At the r2SCAN meta-GGA level, scheelite-type LiScF4 shows a shear modulus G of 34 GPa and a Young's modulus of 92 GPa.
According to r2SCAN meta-GGA, marcasite-type FeP2 (Pnnm) has a shear modulus G of 170 GPa and a Young's modulus of 392 GPa.
At the r2SCAN meta-GGA level, TaO(AsO4) (P4/n) shows a shear modulus G of 66 GPa and a Young's modulus of 154 GPa.
At the r2SCAN meta-GGA level, LuSc4N5 (R-3m) shows a shear modulus G of 164 GPa and a Young's modulus of 389 GPa.
At the r2SCAN meta-GGA level, LiGaSi2N4 (I-42m) shows a shear modulus G of 128 GPa and a Young's modulus of 317 GPa.
According to r2SCAN meta-GGA, ZnAl2Rh2O7 (R3m) has a shear modulus G of 86 GPa and a Young's modulus of 229 GPa.
At the r2SCAN meta-GGA level, RbPaO3 (Pm-3m) shows a shear modulus G of 71 GPa and a Young's modulus of 183 GPa.
At the r2SCAN meta-GGA level, Na2MgF4 (I4/mmm) shows a shear modulus G of 35 GPa and a Young's modulus of 89 GPa.
According to r2SCAN meta-GGA, IrGa2 (Fm-3m) has a shear modulus G of 28 GPa and a Young's modulus of 80 GPa.
According to r2SCAN meta-GGA, YTaON2 (Cc) has a shear modulus G of 92 GPa and a Young's modulus of 236 GPa.
According to r2SCAN meta-GGA, Al3BO6 (P2_1) has a shear modulus G of 146 GPa and a Young's modulus of 362 GPa.
At the r2SCAN+rVV10 level, Zr12P13Se11 (Pmm2) shows a shear modulus G of 51 GPa and a Young's modulus of 130 GPa.